Calculated properties

Pb$_3$CdS$_4$ [Pm-3m] by BLYP -> density of states within about 0.4 eV of the Fermi energy 0.168 states/eV per atom, G$_{VRH}$ 27.13 GPa, Hill Young's modulus E$_H$ 68.41 GPa, Poisson's ratio (Voigt–Reuss–Hill average) 0.261, polycrystalline P-wave velocity 3.571 km s⁻¹, transverse elastic wave velocity in the polycrystal 2.032 km s⁻¹